First-principles data

baddeleyite-type HfO2, Sn replacing Hf, spin-polarized, total moment 0 μB at charge state 0 and 1 μB at charge state -1 | DD-r2SCAN (remark: one charge is never the lowest (negative U); from an extrapolated curve; such barriers missed their lab check, and real ones can be far lower) | classical activation energy for electron capture at charge 0, from the CC diagram: 0.00 eV | non-radiative electron-capture barrier by Marcus theory, starting from charge state 0: 0.00 eV
beta-Si3N4, vanadium replacing Si, spin-polarized, total moment 0 μB at charge state +1 and 1 μB at charge state 0 | HSE06 (remark: such barriers missed their lab check, and real ones can be far lower) | hole capture barrier Eb (classical, CCD, initial charge state q = 0): 0.07 eV | Eb (Marcus), hole capture, q = 0: 0.06 eV